DFT results

non-crystalline SnO$_2$-ZnO-SiO$_2$ (25 mol% ZnO and 5 mol% SiO$_2$, balance SnO$_2$); r²SCAN (remark: a learned potential made the glass); zero-frequency dielectric constant 13.7
amorphous Sn10Se90; r²SCAN with HSE06's shift (remark: a learned potential made the glass); n at 1550 nm 2.718
non-crystalline C$_{0.71}$H$_{0.29}$ (2.897 g/cc); r²SCAN+rVV10 (remark: a learned potential made the glass); Young modulus 616 GPa; CN_avg 3.80; average bond length 1.500 Å; per-atom formation energy 0.372 eV atom⁻¹; pressure (p) 35 GPa
amorphous Hf39Al33La28 oxide; r²SCAN+rVV10 (remark: a learned potential made the glass); mass density ρ$_m$ 6.697 g/cc; Young modulus 109 GPa; average cation CN 5.81; average bond length 2.152 Å; per-atom formation energy -3.59 eV atom⁻¹